Calculated properties

Q: What does DD-PBE0 on HSE06 geometries give for a W-for-Hf substitution complexed with a missing O atom (WHf–VO) in ordered Hf0.5Zr0.5O2 (Pc) (polar orthorhombic phase, Hf and Zr in alternate (001) planes, charge +1, spin 1/2, on the O site with 2 Hf and 2 Zr at a mean 2.19 Å, about C1 symmetry, nucleus: W with 6 O at 1.94 to 2.16 Å, part of the defect and with the most spin) (remark: transition-metal guests' couplings missed their lab check; much of the isotropic part may be the PAW potential's error; the PAW potential made test molecules' isotropic parts too large; the orbital term is left out, and may be large; the isotropic part lacks core polarization)?
A: The tungsten-183 isotropic HFCC is -171 MHz.

Task: estimate the HSE06 result for interstitial W (W(i)) in gallium(III) nitride (charge +2, spin 1, about Cs symmetry, nucleus: W with 4 N at 1.96 to 2.54 Å and 1 Ga at 2.38 Å, part of the defect and with the most spin) (remark: transition-metal guests' couplings missed their lab check; much of the isotropic part may be the PAW potential's error; the PAW potential made test molecules' isotropic parts too large; the orbital term is left out, and may be large; the isotropic part lacks core polarization; in a test radical the isotropic part was over 25% off the all-electron value).
Answer: tungsten-183 isotropic HFCC 139 MHz

Q: What does DD-PBE0 on HSE06 geometries give for W on Hf's site next to a vacancy of O in monoclinic HfO2 (P21/c) (charge -2, spin 1, on the O site with 3 Hf at a mean 2.08 Å, about C1 symmetry, nucleus: W with 4 O at 2.06 to 2.18 Å and 2 Hf at 2.75 to 2.77 Å, part of the defect and with the most spin) (remark: transition-metal guests' couplings missed their lab check; the ground state is unsure; much of the isotropic part may be the PAW potential's error; the PAW potential made test molecules' isotropic parts too large; the orbital term is left out, and may be large; the isotropic part lacks core polarization)?
A: The tungsten-183 isotropic HFCC is -95.2 MHz.